First-principles data

Compound  Symmetry  System  Theory  Remark  Result
gaseous ZrCp(NH2)3⁻  -  doublet, anion of: triamido(cyclopentadienyl)zirconium  ωB97X-D3(BJ)  more diffuse functions might bind the anion more; the ion is at best metastable  shortest centre–ligand Zr–C bond distance 2.489 Å; max. central atom-ligand distance d(Zr-C) 2.620 Å; shortest centre–ligand Zr–N bond distance 2.135 Å; max. central atom-ligand distance d(Zr-N) 2.142 Å; ∠(Cp–Zr–N)_min 108 deg; maximum Cp–Zr–N angle 125 deg
the reaction SiBr3Cl* → SiBr2Cl* + Br* on Si-terminated TiSi(210) (axes b < c < a)  -  -  r2SCAN+rVV10//rev-vdW-DF2  not checked against measurements  ΔrE for separately adsorbed species -1.85 eV
surface-hydroxylated anatase TiO2(001) (4.7 OH_t/nm²)  -  Mo atom (in ClMoO2; bonded to 2 O and Cl, and to 2 O of the surface) of the adsorbed product of the step O-H* + MoO2Cl2 → O-MoO2Cl* + HCl, surface concentration Γ = 0.78 nm⁻²  r2SCAN+rVV10  the real surface's full reconstruction is left out; the product may have lower forms  Mo-O bond length (min) 1.68 Å; length of the longest molybdenum–oxygen bond 1.81 Å; length of the Mo–Cl bond 2.25 Å; minimum Mo–O bond distance to the substrate 1.82 Å; d_max(Mo–O_surf) 2.22 Å; height h above the top non-H atom of the adsorbate-free slab 0.9 Å
clean (111) surface of iridium  -  surface Ir atom (bonded to H and 9 Ir; 0.1 Å above the adsorbate-free surface's top heavy atom) beside the adsorbed product of the step NH3 → NH2* + H* (NH3 dissociates at a bond to H), surface concentration Γ = 0.98 nm⁻²  r2SCAN+rVV10  the product may have lower forms  length of the Ir–H bond 1.59 Å; shortest Ir–Ir bond length 2.71 Å; length of the longest iridium–iridium bond 2.74 Å
gaseous WFCl2  -  name: dichlorofluorotungsten  binary-encounter-Bethe (BEB) theory on Hartree-Fock orbitals with an ωB97M-V threshold  not checked against measurements; Hartree-Fock's electronic state may differ from DFT's  σ_ion (total, electron impact, 70 eV) 11.1 Å²; σ_ion (total, electron impact, 100 eV) 10.9 Å²; σ_ion (total, electron impact, 200 eV) 8.88 Å²; σ_ion (total, electron impact, 500 eV) 5.32 Å²; σ_ion (total, electron impact, 1000 eV) 3.25 Å²
single Ta atom on freestanding 1T-HfSe2 monolayer with two Se vacancies at nearest sites on opposite faces  -  -  rev-vdW-DF2 on r2SCAN+rVV10 geometries  not checked against measurements; the empty opening is metastable  energy barrier for passing through the monolayer from the landing site 1.22 eV
OH-terminated amorphous SiO2 (4.1 OH nm⁻²)  -  reaction O-H* + Ru(tmm)(CO)3 → O-Ru(CO)3(tmm·H)* (Ru(tmm)(CO)3 = tricarbonyl(trimethylenemethane)ruthenium) at a full inhibitor layer of butanoic acid (bound by nPrCOOH + OH* → C4H7O2* + H2O; 3.4 per nm²), less one molecule per cell,, 10 Pa gas pressure, 1.45 nm² cell  transition-state theory on HSE06-D3(BJ)//r2SCAN+rVV10  not checked against measurements; an unconfirmed saddle; one patch of a glass that a learned potential made; the slab has a lower form; with estimated vibrations  Arrhenius activation energy of the reaction from the adsorbed state at 250 °C 0.96 eV; log10(k/s⁻¹) from the adsorbed state at 250 °C 2.9; log10(k_−1/s⁻¹) for the reverse step at 250 °C 3.4; base-10 logarithm of the per-site forward rate in s⁻¹ at 250 °C, assuming no reverse reaction -5.6
monoclinic (P21/c) HfO2 with Lu on 12.5% of the cation sites and Ta on 12.5% of the cation sites  -  stress-free, one quasi-random Hf24Lu4Ta4O64 cell  HSE06 on r2SCAN+rVV10 geometries  not checked against measurements  computed band-gap energy (counting any defect levels) 5.0 eV
bare α-Al2O3(0001)  -  Br atom (bonded to Al of the surface) of reacted HBr (split into Br (on Al) and H (on O)), coverage 0.73 per nm²  r2SCAN ΔSCF on r2SCAN+rVV10 geometries  not checked against measurements; other products may be lower  Br 3d5/2 binding energy shift relative to Br bonded to H in gas-phase HBr -3.44 eV; initial-state component of the Br 3d5/2 binding energy shift with respect to Br bound to H in gaseous HBr -1.87 eV; core-hole screening part of the Br 3d5/2 CLS relative to Br bonded to H in an isolated HBr molecule -1.57 eV
single W atom on freestanding graphene containing a C monovacancy at 2% biaxial tension  -  -  HSE06+rVV10 on r2SCAN+rVV10 geometries  the same calculation in r2SCAN+rVV10 missed its lab check  E_ads at the most favorable site, referenced to the isolated atom, positive for binding 9.21 eV; ETS − E_free atom for penetration through the sheet -5.62 eV; ΔE at the most stable site, relative to an adatom on the defect-free sheet -8.54 eV; transition-state energy for passing through the sheet, relative to an adatom on the pristine sheet -4.95 eV
gas-phase reaction TiF2(OH)2 → TiF(OH)2 + F  -  -  r2SCAN-D4//PBE0-D3(BJ)  -  bond dissociation enthalpy at 298 K 585.1 kJ/mol
rhombohedral molybdenum disulphide  -  substitutional B impurity at the Mo site (BMo)  HSE06 hybrid DFT  not checked against measurements  most positive stable charge state 0.00 e; lower end of the stable charge-state range -2 e
Ge-alloyed polar Pca2₁ ZrO2 with Ge on 3.12% of cation sites  -  0 GPa, one Zr31GeO64 quasirandom supercell, spatially uniform +P to −P switching, cross-plane oxygen motion through Pbcm  r2SCAN meta-GGA  not checked against measurements  ferroelectric switching barrier 149.5 meV per formula unit; relative energy of the reversed state (initial state = 0, dopants not redistributed) 0.1 meV per formula unit; c-axis spontaneous polarization, half the polarization change on switching 72.8 μC/cm2
gas-phase reaction SiH3(CF3) → SiH2 + CHF3  -  -  r2SCAN-D4//PBE0-D3(BJ)  -  reaction enthalpy at 298 K 221.2 kJ/mol
splitting of surface-bound Mo(OH)Cl4 into surface-bound MoOCl4 and one hydrogen adatom on the molybdenum/silicon-terminated (110) face of tetragonal MoSi2  -  -  harmonic transition-state theory on optB88-vdW//rev-vdW-DF2  the same calculation in rev-vdW-DF2 missed its lab check on barriers  log₁₀ of the forward rate constant kf (s⁻¹) at 200 °C -0.3; log₁₀ of the forward rate constant kf (s⁻¹) at 300 °C 2.0; log₁₀ of the forward rate constant kf (s⁻¹) at 400 °C 3.6; 300 °C reverse rate constant per site at unit coverages, log10(k/s⁻¹) 1.1
gaseous Ru(CNMe)  -  name: (methyl isocyanide)ruthenium  ωB97M-V//ωB97X-D3(BJ)  not checked against measurements; unsure, as CCSD(T) disagrees  EA (adiabatic) 0.65 eV
180° DW on (21-30) in wurtzite-type Al0.333Ga0.667N  -  IDB*, kink density 1 per 2.5 cells, wall displacement via kink migration, single random-alloy realization, 216 sites  r2SCAN+rVV10  -  a_single-domain 3.151 Å; monodomain lattice parameter c 5.115 Å
amorphous indium gallium zinc oxide with an atomic ratio of In:Ga:Zn = 1:1:2  -  interstitial H (charge 0; as H on metal; nearest metals Zn at 1.7 Å, In at 2.2 Å, Zn at 2.4 Å, Zn at 2.6 Å and Zn at 3.2 Å)  HSE06 on r2SCAN geometries  not checked against measurements; a learned potential made the glass; the structure isn't a minimum in HSE06; this form is never the stable one in HSE06  overall ESR hyperfine broadening from In, Ga and H nuclei (standard deviation σ) 24.4 mT; overall ESR hyperfine broadening from In, Ga and H nuclei (standard deviation σ, single dominant nucleus excluded) 15.6 mT; fractional spin participation ratio in a supercell of approximately 160 atoms 0.040
Si-terminated CoSi2(111) slab with adsorbed cyclo[CH(CH2CH3)CH2CH2CH2CH2]  -  -  detailed balance with unit sticking on optB88-vdW//rev-vdW-DF2  the same calculation in rev-vdW-DF2 missed its lab check on binding energies  log10 of the desorption rate constant in s⁻¹ at 200 °C 10.1; log10 of the desorption rate constant in s⁻¹ at 300 °C 11.2; log10 of the desorption rate constant in s⁻¹ at 400 °C 11.9
Hf0.5Zr0.5O2:Sm (Pca2₁, 12.5% cation-site substitution, 3.12% of O sites vacant for charge balance)  -  σ = 0, Hf14Zr14Sm4O62 SQS (one configuration), monodomain, direction 1 = longest axis, direction 3 = +P defined from the fluorite structure  DFT-LDA  not checked against measurements; the polar phase is strongly distorted  elastic stiffness C11 360 GPa; elastic stiffness C22 422 GPa; elastic stiffness C33 389 GPa; elastic stiffness C23 153 GPa; elastic stiffness C13 110 GPa; elastic stiffness C12 144 GPa
NiCl2(ads) → NiCl(ads) + Cl(ads) on NiSi(111) with mixed Ni/Si termination  -  -  rev-vdW-DF2  this method missed its lab check; it probably has a faster way to split  transition-state energy relative to the adsorbed reactant 0.20 eV; ETS relative to the gas-phase reactant -3.94 eV
hydroxylated monoclinic HfO2(-111), with 2.3 terminal OH and 2.3 bridging OH per nm²  -  reaction O-H* + RuCp2 → O-Ru(C5H5)* + CpH (first ligand exchange), 1.31 nm² cell  transition-state theory on ωB97M-V//r2SCAN+rVV10  r2SCAN+rVV10 missed its lab check on barriers; the products lie above the transition state; the reference surface relaxed to a lower form  log₁₀ of the first-order rate constant for reaction from the adsorbed state, in s⁻¹, at 100 °C -16.5; log₁₀ of the first-order rate constant for reaction from the adsorbed state, in s⁻¹, at 200 °C -10.3; log₁₀ of the first-order rate constant for reaction from the adsorbed state, in s⁻¹, at 300 °C -6.3; log₁₀ of the first-order rate constant for reaction from the adsorbed state, in s⁻¹, at 400 °C -3.5
the gas-phase dissociative electron attachment e⁻ + WO2(NMe2)2 → WO2(NMe2)⁻ + NMe2  -  -  ωB97M-V//ωB97X-D3(BJ)  not checked against measurements  thermochemical threshold Eth(0 K) 1.98 eV
amorphous In-Ga-Zn oxide (In:Ga:Zn = 2:1:2)  -  O atom (bonded to 2 In and 2 Zn at 1.96 to 2.16 Å), defect-free, quenched sample 3  LAK on r2SCAN geometries  such values missed their lab check; a learned potential made the glass; the sign means little, as η is near 1  ¹⁷O quadrupole coupling C_Q (eQV_zz/h) 2.62 MHz
the reaction Hf(HI)N* → HfN* + HI* on Hf/N-terminated HfN(100)  -  -  rev-vdW-DF2  freeing the products takes more than this barrier; the saddle is mainly another motion than the bond's breaking; a reactant or product has no intact minimum  hafnium-iodine distance in the activated complex (bond being broken) 3.29 Å; modulus of the imaginary harmonic frequency of the transition structure on a rigid slab 20 cm-1; net Bader charge of the adsorbate at the transition state -0.47 e; zero-point energy correction to the forward activation energy 0.04 eV
gas-phase ion-pair formation e⁻ + GaMe2(NH3) → GaMe(NH3)⁺ + CH3⁻ + e⁻  -  -  ωB97M-V//ωB97X-D3(BJ)  not checked against measurements  thermochemical threshold Eth(0 K) 8.23 eV
InGaZnO4 (amorphous, low density, 4.75 g/cm³)  -  O atom (bonded to 3 In and 1 Ga; 3.97 Å from the defect) at an O vacancy (charge 0; the missing O was bonded to 3 In and 1 Ga; nearest metals In at 2.0 Å, Ga at 2.0 Å, In at 2.2 Å, In at 2.5 Å and Zn at 3.5 Å)  LAK on r2SCAN geometries  such values missed their lab check; a learned potential made the glass  ¹⁷O quadrupole coupling C_Q (eQV_zz/h) 1.80 MHz
t-ZrO2:Lu (P42/nmc) with 6.25% Lu on the cation sublattice and 1.56% charge-compensating V_O on the O sublattice  -  epitaxial constraint: polar phase (111), biaxial strain -2%, orientation of lowest energy for this phase, 1 SQS, Zr30Lu2O63  r2SCAN+rVV10  -  effective coordination number (ECN) of Lu 7.6; d_mean(Lu), bond length 2.277 Å; effective coordination number (ECN) of Zr 6.7; d_mean(Zr), bond length 2.150 Å; effective coordination number (ECN) of O 3.4; d_mean(O), bond length 2.157 Å
otherwise H-covered Si0.75Ge0.25(001)-2×1, strained to the lattice of Si (−1.0%)  -  reaction Ge2H6(g) → GeH3* + GeH3* (dissociative adsorption) at the two atoms of one dimer (bare Ge and bare Ge), 2.36 nm² cell  r2SCAN+rVV10  this method missed its lab check on barriers; one random arrangement of the alloy  forward reaction barrier from the adsorbed state 0.88 eV; apparent barrier referenced to separated reactants 0.36 eV; overall kinetic barrier (largest cumulative energy climb between any state and a later one) 0.88 eV
Nb (niobium)  Im-3m  freestanding nanowire (growth direction [110], diameter 1.09 nm), 24 atoms per unit cell, T = 300 K, transport along the wire axis  RPBE on rescaled r2SCAN geometries  not checked against measurements; functionals differ widely on its moments; the k-mesh may miscount a channel  conductance in the ballistic limit (Fermi energy shifted by -0.2 eV) 9.99 G₀; conductance in the ballistic limit (Fermi energy shifted by -0.1 eV) 10.5 G₀; conductance in the ballistic limit (Fermi energy shifted by +0.1 eV) 10.7 G₀; conductance in the ballistic limit (Fermi energy shifted by +0.2 eV) 10.1 G₀
wurtzite Al0.83Sc0.17N with 33.3% Ga on the cation sublattice  -  no applied stress, one SQS realization with cell contents Al24Ga16Sc8N48  DFT-LDA  -  longitudinal sound velocity v33^D 8.63 km/s
a free-standing (100) film of 6 cation layers cut from antipolar orthorhombic (Pbca) ZrO2  -  indexed on a 10.1 × 5.3 × 5.1 Å cell, bare  r2SCAN+rVV10  not checked against measurements; the k-mesh can miss a band edge  electron affinity (EA) based on the bulk conduction band edge, averaged over the top and bottom surfaces 3.42 eV